Simulation summary

r2SCAN meta-GGA gives rhombohedral lanthanum aluminum oxide(11-20) a γ_surf of 1.5 J/m2.
r2SCAN+rVV10 predicts that CuH9In4O12(010) in P1, no. 1 has a γ_surf of 0.9 J/m2.
r2SCAN meta-GGA predicts that Y2SbTe2 in Ibam has a net spin moment of 0.0 μB per atom.
r2SCAN+rVV10 predicts that Ga3P4 in P1 has a calculated density of 3.95 g/cm3, an E_hull (compound itself excluded from the hull) of 26 meV atom⁻¹ and a cohesive energy of 3.74 eV atom⁻¹.
r2SCAN+U predicts that Cr16O23 in C2, no. 5 has a largest atom-resolved magnetic moment of 2.51 Bohr magnetons, a μ_0M_s of 0.00 T and a FM stabilisation energy against the most favourable competing order of -61 meV per magnetic atom.
a study of an altermagnet's splitting in HSE06 (with r2SCAN's k-mesh correction) gives CuF6Na2Ni in P2_1/c, no. 14 (remark: from a coarse k-mesh) a mean AM spin splitting at the HSE06 level of 0.027 eV.
r2SCAN meta-GGA gives Au3O6Y in P2/m, no. 10 a calculated density of 9.03 g/cm3, an E_hull (compound itself excluded from the hull) of 47 meV atom⁻¹ and a cohesive energy of 4.21 eV atom⁻¹.
r2SCAN meta-GGA predicts that Al4Fe3Ru in I4/mmm, no. 139 has a G-modulus of 60 GPa and a Young's modulus E of 156 GPa.
r2SCAN meta-GGA gives TiCrGe in Pnma a calculated density of 6.29 g/cm3, an E_hull (compound itself excluded from the hull) of 5 meV atom⁻¹, a cohesive energy of 4.46 eV atom⁻¹ and an electronic DOS g(E_F) of 0.53 per eV per atom.
HSE06 hybrid DFT predicts that BaAcGe3 in Fddd has an average volume per atom of 31 Å3/atom.
r2SCAN+rVV10 predicts that SeTe2V3 in Pbcm, no. 57 has an E_f of -0.8 eV atom⁻¹.
G₀W₀@HSE06 with spin-orbit coupling predicts that ordered Ba0.5Sr0.5AgBi in Pnnm, no. 58 (start: HSE06) has an energy margin of the topological classification (G0W0) of 0.38 eV, a signed inversion gap at the G0W0 level (negative when bands are inverted) of -0.64 eV and a lasting inversion energy from one-shot GW of -0.38 eV.
PBEsol+DMFT at 600 K with a fixed double counting, paramagnetic predicts that Lu2CoRu3 in R-3m has an E_g (DMFT, paramagnetic) of 0.0 eV, a DMFT quasiparticle mass enhancement m*/m_b of 1.37, a linear specific-heat coefficient γ (DMFT, per f.u.) of 19.7 mJ/(mol K²), a max. local √⟨m_z²⟩ (DMFT) of 1.55 Bohr magnetons and a largest long-time local moment (z component, paramagnetic DMFT) of 0.45 Bohr magnetons.
r2SCAN+rVV10 predicts that N4P2SSi in Pca2_1, no. 29 has a net spin moment of 0.0 μB per atom.
r2SCAN+rVV10 predicts that Sb2Sn2Zn(20-1) in C2/m, no. 12 has a γ_surf of 0.5 J/m2.
r2SCAN+U gives Cu2In2MnO6Zn in Pm, no. 6 a bulk elastic modulus of 137 GPa.
r2SCAN meta-GGA gives Rb4Ti2NH2OF15 in P1 an E_f of -2.9 eV atom⁻¹.
r2SCAN+U predicts that Fe9Mg3O16 in P1, no. 1 has a largest atom-resolved magnetic moment of 3.96 Bohr magnetons, a μ_0M_s of 0.55 T and a FM stabilisation energy against the most favourable competing order of -177 meV per magnetic atom.
r2SCAN meta-GGA predicts that Ga2MnSi3 in Pmm2, no. 25 has an average volume per atom of 18 Å3/atom.
DFT (PBEsol) gives C9Co4Nb8 in C2/m, no. 12 an average volume per atom of 11 Å3/atom.
r2SCAN+rVV10 predicts that Co2MgP2 in I4/mmm, no. 139 (remark: the magnetic order is undecided) has a largest atom-resolved magnetic moment of 0.57 Bohr magnetons, a μ_0M_s of 0.00 T, a magnitude of the spin polarization at the Fermi level of 0.00 % and a FM stabilisation energy against the most favourable competing order of -2 meV per magnetic atom.
r2SCAN+rVV10 gives ordered InAs0.8P0.2 in P2_1, no. 4 a net spin moment of 0.0 μB per atom.
r2SCAN meta-GGA gives FeRh3PdAl5 in P4mm a calculated density of 7.66 g/cm3, a cohesive energy of 5.22 eV atom⁻¹ and an electronic DOS g(E_F) of 0.248 per eV per atom.
r2SCAN meta-GGA predicts that InS4Ti2 in Fd-3m, no. 227 has a bulk elastic modulus of 85 GPa.